Simulation summary

LAK on r2SCAN geometries run on In-Ga-Zn oxide (amorphous, 5:1:6 metal atomic ratio), Ga atom (bonded to 4 O; 2.87 Å from the defect) at interstitial H (charge +1; as a hydroxyl; nearest metals Zn at 2.2 Å, Zn at 2.5 Å, In at 2.6 Å, In at 2.7 Å and Ga at 2.9 Å) (remark: such values missed their lab check; a learned potential made the glass) finished: ⁷¹Ga quadrupole coupling constant (C_Q) = 9.0 MHz
DFT (r2SCAN) run on am-InGaZnO4, Ga atom (bonded to 4 O; 2.67 Å from the defect) at an O vacancy holding one H (charge -1; as H on metal; the missing O was bonded to 1 In, 1 Ga and 1 Zn; nearest metals In at 1.9 Å, Ga at 2.1 Å, Zn at 2.1 Å, Ga at 2.8 Å and Ga at 3.2 Å) (remark: such values missed their lab check; a learned potential made the glass; it may ionize in a larger cell; metals trap two of the electrons, and in HSE06 such forms are almost never as stable as charge +1) finished: ⁷¹Ga quadrupole coupling constant (C_Q) = -14.0 MHz, asymmetry parameter of the nuclear quadrupole interaction = 0.71
HSE06 on r2SCAN geometries run on amorphous In-Ga oxide (In:Ga = 2:1), Ga atom (bonded to 5 O; 3.89 Å from the defect) at an O vacancy holding one H (charge +1; as H on metal; the missing O was bonded to 2 In and 1 Ga; nearest metals In at 2.0 Å, In at 2.1 Å, Ga at 2.8 Å, In at 3.1 Å and Ga at 3.2 Å) (remark: such values missed their lab check; a learned potential made the glass; includes a lasting rearrangement of the glass) finished: ⁷¹Ga quadrupole coupling constant (C_Q) = 12.9 MHz
DFT (r2SCAN) run on In-Ga-Zn oxide (amorphous, 3:1:2 metal atomic ratio), Ga atom (bonded to 4 O at 1.81 to 1.89 Å), defect-free quenched configuration #6 (remark: such values missed their lab check; a learned potential made the glass) finished: ⁷¹Ga quadrupole coupling constant (C_Q) = -16.2 MHz, asymmetry parameter of the nuclear quadrupole interaction = 0.72
DFT (r2SCAN) run on amorphous Ga2O3, Ga atom (bonded to 5 O; 3.94 Å from the defect) at an O vacancy holding two H (charge 0; as two H on metals; the missing O was bonded to 3 Ga; nearest metals Ga at 1.6 Å, Ga at 1.8 Å, Ga at 2.7 Å, Ga at 2.8 Å and Ga at 3.4 Å) (remark: such values missed their lab check; a learned potential made the glass) finished: ⁷¹Ga quadrupole coupling constant (C_Q) = -14.1 MHz, asymmetry parameter of the nuclear quadrupole interaction = 0.61
DFT (r2SCAN) run on In-Ga-Zn oxide (amorphous, 2:2:1 metal atomic ratio), Ga atom (bonded to 5 O; 2.55 Å from the defect) at interstitial H (charge +1; as a hydroxyl; nearest metals Ga at 2.4 Å, Zn at 2.5 Å, Ga at 2.5 Å, Ga at 2.8 Å and In at 2.9 Å) (remark: such values missed their lab check; a learned potential made the glass; includes a lasting rearrangement of the glass) finished: ⁷¹Ga quadrupole coupling constant (C_Q) = 15.5 MHz, asymmetry parameter of the nuclear quadrupole interaction = 0.20
DFT (r2SCAN) run on In-Ga-Zn oxide (amorphous, 3:2:1 metal atomic ratio), Ga atom (bonded to 4 O at 1.78 to 1.91 Å), defect-free quenched configuration #2 (remark: such values missed their lab check; a learned potential made the glass) finished: ⁷¹Ga quadrupole coupling constant (C_Q) = -24.9 MHz, asymmetry parameter of the nuclear quadrupole interaction = 0.68
LAK on r2SCAN geometries run on In-Ga-Zn oxide (amorphous, 1:2:1 metal atomic ratio), Ga atom (bonded to 4 O; 3.63 Å from the defect) at an O vacancy (charge +2; the missing O was bonded to 2 In and 1 Ga; nearest metals Ga at 2.0 Å, In at 2.0 Å, In at 2.9 Å, In at 3.4 Å and Ga at 3.5 Å) (remark: such values missed their lab check; a learned potential made the glass; includes a lasting rearrangement of the glass) finished: ⁷¹Ga quadrupole coupling constant (C_Q) = 13.7 MHz
LAK on r2SCAN geometries run on In-Ga-Zn oxide (amorphous, 1:1:2 metal atomic ratio), Ga atom (bonded to 4 O; 3.32 Å from the defect) at interstitial H (charge +1; as a hydroxyl; nearest metals Zn at 2.2 Å, Zn at 2.5 Å, Zn at 2.5 Å, In at 2.7 Å and Zn at 3.1 Å) (remark: such values missed their lab check; a learned potential made the glass) finished: ⁷¹Ga quadrupole coupling constant (C_Q) = -6.5 MHz
DFT (r2SCAN) run on amorphous Ga-Zn oxide (Ga:Zn = 1:1), Ga atom (bonded to 4 O at 1.81 to 1.95 Å), defect-free, quenched sample 2 (remark: such values missed their lab check; a learned potential made the glass; the sign means little, as η is near 1) finished: ⁷¹Ga quadrupole coupling constant (C_Q) = -16.3 MHz, asymmetry parameter of the nuclear quadrupole interaction = 0.91
LAK on r2SCAN geometries run on In-Ga-Zn oxide (amorphous, 1:3:2 metal atomic ratio), Ga atom (with a share of the trapped electrons; neighbours O at 1.85, 1.85 and 1.86 Å; nearest metal In at 2.67 Å; 1.6 Å from the defect) at an O vacancy (charge 0; the missing O was bonded to 2 In, 1 Ga and 1 Zn; nearest metals In at 1.4 Å, Ga at 1.6 Å, In at 2.5 Å, Zn at 2.6 Å and Ga at 3.7 Å) (remark: such values missed their lab check; a learned potential made the glass) finished: ⁷¹Ga quadrupole coupling constant (C_Q) = 8.1 MHz, asymmetry parameter of the nuclear quadrupole interaction = 0.46
DFT (r2SCAN) run on amorphous In-Ga-Zn oxide (In:Ga:Zn = 3:1:1), Ga atom (bonded to 4 O; 2.92 Å from the defect) at interstitial H (charge -1; as a hydroxyl; nearest metals In at 2.7 Å, In at 2.8 Å, In at 2.9 Å, Ga at 2.9 Å and Zn at 3.1 Å) (remark: such values missed their lab check; a learned potential made the glass; it may ionize in a larger cell; metals trap two of the electrons, and in HSE06 such forms are almost never as stable as charge +1; includes a lasting rearrangement of the glass) finished: ⁷¹Ga quadrupole coupling constant (C_Q) = -11.3 MHz, asymmetry parameter of the nuclear quadrupole interaction = 0.64
LAK on r2SCAN geometries run on In-Ga-Zn oxide (amorphous, 4:1:1 metal atomic ratio), Ga atom (bonded to 4 O; 3.00 Å from the defect) at interstitial H (charge -1; as H on metal; nearest metals In at 1.8 Å, In at 2.0 Å, In at 2.9 Å, In at 3.0 Å and Ga at 3.0 Å) (remark: such values missed their lab check; a learned potential made the glass; usually not the lowest form at this charge) finished: ⁷¹Ga quadrupole coupling constant (C_Q) = 16.8 MHz
DFT (r2SCAN) run on In-Ga-O in the amorphous phase (In:Ga at. ratio 1:5), Ga atom (bonded to 4 O; 3.14 Å from the defect) at interstitial H (charge -1; as H on metal; nearest metals Ga at 1.7 Å, In at 2.3 Å, Ga at 2.5 Å, In at 2.8 Å and In at 3.1 Å) (remark: such values missed their lab check; a learned potential made the glass; usually not the lowest form at this charge) finished: ⁷¹Ga quadrupole coupling constant (C_Q) = 25.5 MHz, asymmetry parameter of the nuclear quadrupole interaction = 0.36
HSE06 on r2SCAN geometries run on Ga-Zn-O in the amorphous phase (Ga:Zn at. ratio 5:1), Ga atom (bonded to 4 O; 3.85 Å from the defect) (the lower in coupling of 2 such) at interstitial H (charge +1; as a hydroxyl; nearest metals Ga at 2.5 Å, Ga at 2.5 Å, Zn at 2.6 Å, Zn at 2.9 Å and Ga at 3.1 Å) (remark: such values missed their lab check; a learned potential made the glass) finished: ⁷¹Ga quadrupole coupling constant (C_Q) = -26.3 MHz
HSE06 on r2SCAN geometries run on In-Ga-O in the amorphous phase (In:Ga at. ratio 3:1), Ga atom (bonded to 4 O; to 5 O without the defect; 3.27 Å from the defect) at an O vacancy holding one H (charge +1; as H on metal; the missing O was bonded to 4 In; nearest metals In at 2.1 Å, In at 2.2 Å, In at 2.3 Å, In at 3.0 Å and Ga at 3.3 Å) (remark: such values missed their lab check; a learned potential made the glass; the sign means little, as η is near 1) finished: ⁷¹Ga quadrupole coupling constant (C_Q) = 14.8 MHz
LAK on r2SCAN geometries run on In-Ga-O in the amorphous phase (In:Ga at. ratio 1:1), Ga atom (neighbours O at 1.84, 1.88, 1.91 and 1.93 Å; nearest metal Ga at 2.95 Å; 2.35 Å from the defect) at an O vacancy (charge +2; the missing O was bonded to 1 In and 2 Ga; nearest metals Ga at 2.3 Å, Ga at 2.3 Å, Ga at 2.6 Å, Ga at 2.8 Å and In at 3.1 Å) (remark: such values missed their lab check; a learned potential made the glass) finished: ⁷¹Ga quadrupole coupling constant (C_Q) = 25.2 MHz, asymmetry parameter of the nuclear quadrupole interaction = 0.27
DFT (r2SCAN) run on In-Ga-O in the amorphous phase (In:Ga at. ratio 1:2), Ga atom (bonded to 4 O at 1.82 to 1.90 Å) (the lower in coupling of 2 such), defect-free quenched configuration #2 (remark: such values missed their lab check; a learned potential made the glass) finished: ⁷¹Ga quadrupole coupling constant (C_Q) = -16.3 MHz, asymmetry parameter of the nuclear quadrupole interaction = 0.54